{"compound": "As2SeS2", "system": "sheet", "method": "PET-OMat-S+D3(BJ) (machine-learned potential)", "remark": "doubtful: it relaxed to a cell whose proportions differ from the given one's by over 8%", "formation enthalpy [eV/atom]": -0.1}